Computed values

With DFT-r2SCAN, we obtain for tetragonal Ba₂CuGa₄Ge₃ (P4̄m2, No. 115) a spectral reflectance R(λ) at 450 nm of 56 %, a spectral reflectance R(λ) at 550 nm of 54 %, a spectral reflectance R(λ) at 633 nm of 57 % and a spectral reflectance R(λ) at 650 nm of 58 %.

With r2SCAN+rVV10, we obtain for monoclinic Tb₄OsCl₄ (C2/c, No. 15) a first-neighbor distance r(Tb–Cl) of 2.81 Å and a first-neighbor distance r(Tb–Os) of 2.87 Å.

With r2SCAN+U, we obtain for orthorhombic perovskite terbium orthoferrite a main component Vzz of the EFG tensor at Fe of 1.50 ×10²¹ V/m² and an asymmetry parameter of the electric field gradient at Fe of 0.60.

Calculations on hexagonal UCo₆Ge₆ (P6/mmm, No. 191) with DFT-HSE06 yield a calculated VBM–CBM gap of 0.00 eV.

With r2SCAN+rVV10, we obtain for monoclinic Rb₃Au₂TlSb₂ (Pm, No. 6) a hull distance of 42 meV per atom, an atomization energy per atom of 2.69 eV/atom, a D_calc of 6.61 g/cm³ and a formation energy per atom including spin-orbit coupling of -0.420 eV/atom.

With r2SCAN shifted to the HSE06 gap, we obtain for rhombohedral AcBiCd₂O₆ (R3, No. 146) a refractive index in the long-wavelength limit of 2.12, a high-frequency relative permittivity of 4.48, an index of refraction n for 589 nm light of 2.22, a static electronic birefringence of 0.050, an optical birefringence at 589 nm of 0.058 and a direct absorption onset at α = 1 μm⁻¹ of 2.93 eV.

With r2SCAN+rVV10, we obtain for triclinic C₁₆H₂₄N₆O₈ (P1̄, No. 2) an electron mass parallel to the a-axis of 3.3 m_e.

Calculations on SrIr3B2 (P6/mmm) with DFT-r2SCAN yield a Sr 4d partial density of states at the Fermi level per eV per Sr atom of 0.15, an Ir 5d partial density of states at the Fermi level per eV per Ir atom of 0.16 and a B 2p partial density of states at the Fermi level per eV per B atom of 0.096.

Calculations on monoclinic CoV₂S₄ (C2/m, No. 12) with DFT-HSE06 yield a calculated Eg (direct) of 1.13 eV.

With DFT-r2SCAN, we obtain for trigonal CsNaSnF₆ (P312, No. 149) a ⟨q_Bader⟩(Cs) of 0.96 e, a ⟨q_Bader⟩(Na) of 0.91 e, a ⟨q_Bader⟩(Sn) of 2.82 e and a ⟨q_Bader⟩(F) of -0.78 e.

With DFT-HSE06, we obtain for monoclinic Ba₂ScNpO₆ (C2/m, No. 12) a calculated Eg (direct) of 2.77 eV.

Calculations on orthorhombic Au₂InSb (Amm2, No. 38) with DFT-r2SCAN yield a ΔHf of -0.11 eV/atom.

Calculations on orthorhombic Sc₂Al₃ (Fdd2, No. 43) with DFT-r2SCAN yield an unscreened plasma energy of the conduction electrons of 3.18 eV, a lowest of the three principal unscreened plasma energies of 2.64 eV, an energy of the lowest plasmon mode of 14.58 eV, a −Re(ε)/Im(ε) at a wavelength of 633 nm of 0.34, a total solar absorptance of an opaque surface of 41 % and a visible light transmittance of a 10 nm film of 30 %.

Calculations on α-lithium iodate with DFT-r2SCAN yield a density-of-states mass of conduction electrons of 1.6 m_e, an effective density of states for electrons at T = 300 K of 5.3e+19 cm^-3, an energy separation to the next conduction band of 0.83 eV, a hole mass of 6.1 m_e, a hole DOS mass mdh of 16 m_e and an effective DOS Nv (T = 300 K) of 1.6e+21 cm^-3.

Calculations on Cs2RbUCl6 (Pmmn) with r2SCAN+U yield an electron m* (∥ c) of 0.52 m_e, an electron mass parallel to the a-axis of 0.53 m_e and a conduction-band effective mass along b of 0.55 m_e.

Calculations on monoclinic Zn₁₁GaSn (C2/m, No. 12) with DFT-r2SCAN yield an unscreened plasma energy of the conduction electrons of 6.95 eV, a lowest of the three principal unscreened plasma energies of 6.45 eV, an energy of the lowest plasmon mode of 12.85 eV, a −Re(ε)/Im(ε) at a wavelength of 633 nm of 1.8, a total solar absorptance of an opaque surface of 13 % and a visible light transmittance of a 10 nm film of 10 %.